DFT results

When the aqueous oxidation of the Si-C bond of Si(OH)2F-CH2SiH3 (a cluster model of SiC or SiCO) by H2SO5 (3 further explicit waters, etchant at 1 mol/L, its parts already together, multistep oxidation) is calculated with LC-ωPBE-D3(BJ)/SMD//B3LYP-D4 (remark: this method missed its lab check; the change with temperature is unreliable), the log10 of the reaction rate per bond in 1/s from the Eyring equation at 80 °C with the preassociated etchant complex at 1 M is -12.3 and the log10 of the reaction rate per bond in 1/s from the Eyring equation at 130 °C with the preassociated etchant complex at 1 M is -10.5.
When the solution-phase Si-Si bond oxidation of SiHF2-SiH3 (Si cluster model, oxidizer: H2SO5, solvent: water) (3 further explicit waters, etchant at 1 mol/L, its parts already together, multistep oxidation) is calculated with ωB97M-V/C-PCM//B3LYP-D4 (remark: this method missed its lab check; the change with temperature is unreliable), the log10 of the reaction rate per bond in 1/s from the Eyring equation at 80 °C with the preassociated etchant complex at 1 M is -1.9 and the log10 of the reaction rate per bond in 1/s from the Eyring equation at 130 °C with the preassociated etchant complex at 1 M is -1.2.
We ran r2SCAN-D4/SMD//B3LYP-D4 on the aqueous-phase oxidation of Si(SiH3)F2-SiH3 (a model cluster for silicon) by HO2⁻ at the Si-Si bond (4 further explicit waters, etchant at 1 mol/L, multistep oxidation) (remark: this method missed its lab check; the change with temperature is unreliable; a deeper minimum may come first, from which it would be higher) and found that its log10 of the per-bond transition state theory rate in s⁻¹ at 80 °C in 1 M etchant is 8.7.
We ran PBE0-D3(BJ)/SMD//B3LYP-D4 on wet-chemical scission of the organosilicate low-k model compound Si(OSiH3)(CH3)2–OSiH3 at its Si–O bond by two molecules of HF in aqueous medium (3 further explicit waters, etchant at 1 mol/L, its parts already together, direct path with no adduct) (remark: this method missed its lab check; the change with temperature is unreliable) and found that its log10 of the reaction rate per bond in 1/s from the Eyring equation at 80 °C with the preassociated etchant complex at 1 M is -1.1.
We ran r2SCAN-D4/SMD//B3LYP-D4 on H3PO4-assisted hydrolysis of the Si–N bond in the silicon nitride cluster model SiF3-NHSiF3 in aqueous solution (3 further explicit waters, etchant at 1 mol/L, associative path) (remark: this method missed its lab check; the change with temperature is unreliable; ωB97M-V's Si-N barriers are far below those from measured etch rates) and found that its log10 of the per-bond transition state theory rate in s⁻¹ at 80 °C in 1 M etchant is 7.2 and its log10 of the per-bond transition state theory rate in s⁻¹ at 160 °C in 1 M etchant is 6.3.
We ran ωB97M-V/C-PCM//B3LYP-D4 on the wet-etch reaction in which aqueous F⁻ breaks the Si-Si bond of silicon modeled as a Si(OH)3-SiH(SiH3)2 cluster (3 further explicit waters, etchant at 1 mol/L, associative path) (remark: this method missed its lab check; the change with temperature is unreliable) and found that its log10 of the per-bond transition state theory rate in s⁻¹ at 80 °C in 1 M etchant is 5.9.
When the aqueous cleavage of the Si-Si bond of SiF-Si at a corner of a ten-atom cage cut from silicon and capped with H, as on a (111) face (a cluster model of silicon) by acid hydrolysis with H3O⁺ (3 further explicit waters, etchant at 1 mol/L, associative path) is calculated with LC-ωPBE-D3(BJ)/SMD//B3LYP-D4 (remark: this method missed its lab check; the change with temperature is unreliable; rough, as its top isn't a saddle; a lower path may exist; probably too high, as the hydronium must stay beside the bond), the log10 of the per-bond transition state theory rate in s⁻¹ at 80 °C in 1 M etchant is -16.4 and the log10 of the per-bond transition state theory rate in s⁻¹ at 160 °C in 1 M etchant is -12.9.
We ran LC-ωPBE-D3(BJ)/SMD//B3LYP-D4 on the cleavage of the silicon–chlorine bond by aqueous F⁻ on a halogen-etched silicon surface modeled as a Si(SiH3)3–Cl cluster (1 further explicit water, etchant at 1 mol/L, associative path) (remark: this method missed its lab check; the change with temperature is unreliable; rough, as its top isn't a saddle; with so few waters the barrier may be far off) and found that its log10 of the per-bond transition state theory rate in s⁻¹ at 80 °C in 1 M etchant is 7.6.
When the aqueous cleavage of the Ge-Ge bond of GeH-Ge at a corner of a ten-atom cage cut from germanium and capped with H, as on a (111) face (a cluster model of germanium) by HF (3 further explicit waters, etchant at 1 mol/L, dissociative path) is calculated with PBE0-D3(BJ)/SMD//B3LYP-D4 (remark: this method missed its lab check; the change with temperature is unreliable; ωB97M-V's barriers for Ge and SiGe are far above those from measured etch rates), the log10 of the per-bond transition state theory rate in s⁻¹ at 80 °C in 1 M etchant is -14.7.
We ran r2SCAN-D4/SMD//B3LYP-D4 on OH⁻-mediated Sc–N bond scission in the ScN model cluster ScCl2(H2O)-NHSc(OH)2(H2O) in water (3 further explicit waters, etchant at 1 mol/L, hydrolysis) (remark: this method missed its lab check; the change with temperature is unreliable; the metal has fewer neighbors than in many solids, so may react far more easily than its film; the metal may hold too few waters; ωB97M-V's barriers on metals are below measured ones; forms with a further bridge, which can be much lower, were left out) and found that its log10 of the per-bond transition state theory rate in s⁻¹ at 80 °C in 1 M etchant is 6.3.
When H3PO4 attack on a WO2(OH)-OWO2OH cluster representing WO3 with W–O bond rupture in aqueous medium (2 further explicit waters, etchant at 1 mol/L, a path on which the metal first binds the new group) is calculated with PBE0-D3(BJ)/SMD//B3LYP-D4 (remark: this method missed its lab check; the change with temperature is unreliable; the metal has fewer neighbors than in many solids, so may react far more easily than its film; the metal may hold too few waters; ωB97M-V's barriers on metals are below measured ones; forms with a further bridge, which can be much lower, were left out), the log10 of the per-bond transition state theory rate in s⁻¹ at 80 °C in 1 M etchant is 9.1 and the log10 of the per-bond transition state theory rate in s⁻¹ at 160 °C in 1 M etchant is 9.7.
We ran LC-ωPBE-D3(BJ)/SMD//B3LYP-D4 on the reaction of In(NH2)2(NH3)–NHIn(NH2)2(NH3) (model compound for InN) with HF and the H3O⁺ ion that cleaves the In–N linkage in water (3 further explicit waters, etchant at 1 mol/L, its parts already together, a path on which the metal first binds the new group) (remark: this method missed its lab check; the change with temperature is unreliable; the metal has fewer neighbors than in many solids, so may react far more easily than its film; the metal may hold too few waters; ωB97M-V's barriers on metals are below measured ones; forms with a further bridge, which can be much lower, were left out) and found that its log10 of the reaction rate per bond in 1/s from the Eyring equation at 80 °C with the preassociated etchant complex at 1 M is -0.1.
We ran ωB97M-V/C-PCM//B3LYP-D4 on the cleavage of the Ta-N bond by aqueous F⁻ in the TaO(OH)2-NHTaO(OH)2 cluster model of an oxidized Ta nitride surface (3 further explicit waters, etchant at 1 mol/L, a path on which the metal first binds the new group) (remark: this method missed its lab check; the change with temperature is unreliable; the metal has fewer neighbors than in many solids, so may react far more easily than its film; the metal may hold too few waters; ωB97M-V's barriers on metals are below measured ones; forms with a further bridge, which can be much lower, were left out) and found that its log10 of the per-bond transition state theory rate in s⁻¹ at 80 °C in 1 M etchant is 6.5.
When NH2O⁻-mediated Ge–Si bond scission in the SiGe model cluster GeH(SiH3)2-SiH3 in water (3 further explicit waters, etchant at 1 mol/L, direct path with no adduct) is calculated with r2SCAN-D4/SMD//B3LYP-D4 (remark: this method missed its lab check; the change with temperature is unreliable; ωB97M-V's barriers for Ge and SiGe are far above those from measured etch rates), the log10 of the per-bond transition state theory rate in s⁻¹ at 80 °C in 1 M etchant is -7.8.
We ran ωB97M-V/C-PCM//B3LYP-D4 on the aqueous cleavage of the Si-N bond of SiF3-NHSi(NH2)3 (a cluster model of silicon nitride) by H3PO4 (3 further explicit waters, etchant at 1 mol/L, associative path) (remark: this method missed its lab check; the change with temperature is unreliable; ωB97M-V's Si-N barriers are far below those from measured etch rates) and found that its log10 of the per-bond transition state theory rate in s⁻¹ at 80 °C in 1 M etchant is 7.0 and its log10 of the per-bond transition state theory rate in s⁻¹ at 160 °C in 1 M etchant is 6.8.
When Si(OH)3-N(SiH3)2 + H2O2 (O-O intact) in aqueous solution, Si-N bond cleavage (silicon nitride cluster model) (3 further explicit waters, etchant at 1 mol/L, associative path) is calculated with r2SCAN-D4/SMD//B3LYP-D4 (remark: this method missed its lab check; the change with temperature is unreliable; ωB97M-V's Si-N barriers are far below those from measured etch rates), the log10 of the per-bond transition state theory rate in s⁻¹ at 80 °C in 1 M etchant is -1.6.
When the H3PO4-promoted aqueous-phase hydrolysis of the Ge-Si linkage in the GeH(OH)2-SiH3 cluster representing SiGe (3 further explicit waters, etchant at 1 mol/L, direct path with no adduct) is calculated with PBE0-D3(BJ)/SMD//B3LYP-D4 (remark: this method missed its lab check; the change with temperature is unreliable; ωB97M-V's barriers for Ge and SiGe are far above those from measured etch rates), the log10 of the per-bond transition state theory rate in s⁻¹ at 80 °C in 1 M etchant is -11.3 and the log10 of the per-bond transition state theory rate in s⁻¹ at 160 °C in 1 M etchant is -8.8.
We ran PBE0-D3(BJ)/SMD//B3LYP-D4 on the aqueous cleavage of the Ti-N bond of TiF3-NHTi(OH)3 (a cluster model of the oxidised surface of a nitride of Ti) by HF2⁻ (3 further explicit waters, etchant at 1 mol/L, a path on which the metal first binds the new group) (remark: this method missed its lab check; the change with temperature is unreliable; the metal has fewer neighbors than in many solids, so may react far more easily than its film; the metal may hold too few waters; ωB97M-V's barriers on metals are below measured ones; forms with a further bridge, which can be much lower, were left out) and found that its log10 of the per-bond transition state theory rate in s⁻¹ at 80 °C in 1 M etchant is 6.0.
When the aqueous cleavage of the Si-Si bond of SiH3-SiH3 (a cluster model of silicon) by HF (1 further explicit water, etchant at 1 mol/L, direct path with no adduct) is calculated with r2SCAN-D4/SMD//B3LYP-D4 (remark: this method missed its lab check; the change with temperature is unreliable; a structure keeps a stray imaginary mode), the log10 of the per-bond transition state theory rate in s⁻¹ at 80 °C in 1 M etchant is -9.6.
We ran ωB97M-V/C-PCM//B3LYP-D4 on the aqueous cleavage of the Si-N bond of Si(NH2)2(OH)-N(SiH3)2 (a cluster model of silicon nitride) by two HF (3 further explicit waters, etchant at 1 mol/L, its parts already together, associative path) (remark: this method missed its lab check; the change with temperature is unreliable; probably overstates the barrier, as another protonated group would leave first; ωB97M-V's Si-N barriers are far below those from measured etch rates) and found that its log10 of the reaction rate per bond in 1/s from the Eyring equation at 80 °C with the preassociated etchant complex at 1 M is 1.8.
When Sn–N bond cleavage in SnF3-NHSn(OH)3 (a cluster model of an oxidized tin nitride surface) by HF2⁻ in aqueous solution (3 further explicit waters, etchant at 1 mol/L, a path on which the metal first binds the new group) is calculated with ωB97M-V/C-PCM//B3LYP-D4 (remark: this method missed its lab check; the change with temperature is unreliable; the metal has fewer neighbors than in many solids, so may react far more easily than its film; the metal may hold too few waters; ωB97M-V's barriers on metals are below measured ones; forms with a further bridge, which can be much lower, were left out), the log10 of the per-bond transition state theory rate in s⁻¹ at 80 °C in 1 M etchant is -2.8.
When Si-O scission by HF with H3PO4 (aqueous, SiO2 modeled as the cluster Si(OSiH3)(OH)2-OH) (3 further explicit waters, etchant at 1 mol/L, its parts already together, associative path) is calculated with LC-ωPBE-D3(BJ)/SMD//B3LYP-D4 (remark: this method missed its lab check; the change with temperature is unreliable), the log10 of the reaction rate per bond in 1/s from the Eyring equation at 80 °C with the preassociated etchant complex at 1 M is 2.4 and the log10 of the reaction rate per bond in 1/s from the Eyring equation at 160 °C with the preassociated etchant complex at 1 M is 2.2.
We ran LC-ωPBE-D3(BJ)/SMD//B3LYP-D4 on NH2O⁻-mediated Ge–Si bond scission in the SiGe model cluster GeH2(OH)-SiH3 in water (3 further explicit waters, etchant at 1 mol/L, associative path) (remark: this method missed its lab check; the change with temperature is unreliable; ωB97M-V's barriers for Ge and SiGe are far above those from measured etch rates) and found that its log10 of the per-bond transition state theory rate in s⁻¹ at 80 °C in 1 M etchant is -2.9.
When the aqueous cleavage of the Ti-N bond of TiF3-NHTi(OH)3 (a cluster model of the oxidised surface of a nitride of Ti) by HF (3 further explicit waters, etchant at 1 mol/L, a path on which the metal first binds the new group) is calculated with ωB97M-V/C-PCM//B3LYP-D4 (remark: this method missed its lab check; the change with temperature is unreliable; the metal has fewer neighbors than in many solids, so may react far more easily than its film; the metal may hold too few waters; ωB97M-V's barriers on metals are below measured ones; forms with a further bridge, which can be much lower, were left out), the log10 of the per-bond transition state theory rate in s⁻¹ at 80 °C in 1 M etchant is 8.3.